Computed values

Compound & Case & Method & Remark & Result \\
\hline
EtSH adsorbed on bare amorphous InGaZnO4 & coverage 0.86 per nm², reacted: split into C2H5S (on Zn) and H (on O), 1 S-H bond opened & HSE06-D3//r²SCAN+rVV10 & not checked against measurements; one small patch, and a learned potential made the glass; other products may be lower & reactive adsorption energy from the gas (negative if exothermic) -2.34 eV \\
α-quartz SiO₂ & F-B pair (Fᵢ–B_Si), charge -1, C1 symmetry, local vibrational mode: the 3rd highest of 4, in a phonon gap & RPBE at r²SCAN's lattice & its lab check passed, but had no case like this & harmonic wavenumber 915 cm-1 \\
m-HfO₂ & O self-interstitial (Oᵢ), q = -2 & r2SCAN & - & Bader charge of O (one atom 0.0 Å from the defect's centre) -1.28 e; Bader charge of Hf (mean over 2 atoms 2.1 Å from the defect's centre) 2.62 e; Bader charge of Hf (one atom 2.2 Å from the defect's centre) 2.65 e; Bader charge of O (one atom 2.3 Å from the defect's centre) -1.28 e; Bader charge of O (one atom 2.4 Å from the defect's centre) -1.28 e; Bader charge of O (one atom 2.5 Å from the defect's centre) -1.28 e \\
bare Ru(0001) & tricarbonyl(trimethylenemethane)ruthenium adsorbed on a full inhibitor layer of ethanethiol (bound by EtSH → C2H5S* + ½ H2; 6.3 per nm²), 1.57 nm² cell, gas at 10 Pa & transition-state theory on optB88-vdW//r²SCAN+rVV10 & not checked against measurements; with estimated vibrations & log10 of the equilibrium fractional coverage by the intact molecule, ignoring reactions (250 °C) -10.1 \\